wurtzite AlN (space group P63mc), point defect Tc_{Al}, charge +1, spin 1/2, about Cs symmetry, nucleus: Al with 4 N at 1.89 to 1.91 Å, 3.22 Å from the atom with the most spin by r2SCAN on HSE06 geometries -> quadrupole coupling constant C_Q(²⁷Al) -1.61 MHz, local spin population from Voronoi analysis 0.005 electrons
corundum (Al2O3), (C_{O}–Cu_{i}) defect complex, charge +1, spin 1, about C1 symmetry, nucleus: Al with 5 O at 1.84 to 2.10 Å and 1 C at 1.97 Å, 1.97 Å from the atom with the most spin by HSE06 -> quadrupole coupling constant C_Q(²⁷Al) -9.81 MHz, η_Q 0.28, local spin population from Voronoi analysis 0.033 electrons, local s-channel spin population (PAW-sphere projection) 0.004 electrons, spin-up minus spin-down p occupation in the atom's PAW sphere 0.009 electrons, integrated d spin density inside the atomic PAW sphere 0.008 electrons